Simulation summary

MS1 gives a neutral Ga vacancy in FeCoGaSi (F-43m) (32-atom cell) a near-Fermi-level density of states (DOS, window half-width ≈ 0.4 eV) of 0.196 states/eV per atom.
r²SCAN gives Sb(As) (site 1 of 2) in rhombohedral Y8SiAs4S3 (R-3m) (1 in every 8 substituted) a near-Fermi-level density of states (DOS, window half-width ≈ 0.4 eV) of 0.229 states/eV per atom.
HSE gives hexagonal V3Ag2SbS6 (P-62m) a near-Fermi-level density of states (DOS, window half-width ≈ 0.4 eV) of 0.459 states/eV per atom.
r²SCAN predicts that a neutral N interstitial in AuAg3 (I4/mmm) (32-atom cell) (remark: doubtful) has a near-Fermi-level density of states (DOS, window half-width ≈ 0.4 eV) of 0.301 states/eV per atom.